Computed values

Na6H2ClF3 [Cm, monoclinic] / HSEsol / average volume per atom 14.2 Å^3/atom
wurtzite-derived Mg2SbN3 [Cmc2_1, orthorhombic], (100) facet, film 5.1 angstroms in thickness / vdW-DF3-opt2 / E_vac − E_CBM 3.64 eV
Mg2SiO4 [Cmc21], Ta substituting for Mg (4-fold site), 1 in 12 / TASK / computed largest Eg near the Fermi energy 2.885 eV / computed energy separation between the highest filled and lowest empty states 2.457 eV; vs measured: undoped Mg2SiO4 (forsterite, Pnma): band gap = 8.8 eV
Al3GaInN5 [Cm, monoclinic], neutral aluminum vacancy (VAl) (site 3 of 3), calculated in a cell of 30 atoms / r2SCAN meta-GGA / net spin magnetic moment per cell 3 μB / largest on-site spin moment 0.575 μB